Calculated properties

W on Hf's site near the interface of monoclinic HfO2(001) on amorphous SiO2, 1.1 Å into the monoclinic HfO2 from interface 2, at a site bonded to 7 O / HSE (remark: one site in one model; one charge is only metastable; includes a wider rearrangement of the stack; this method missed its lab check) / vertical level above the valence band of monoclinic HfO2, charge -3 to -2: 4.59 eV / relaxation energy after the vertical transition from charge -3 to -2: 1.15 eV / total mass-weighted displacement, -2/-3: 2.7 amu^½ Å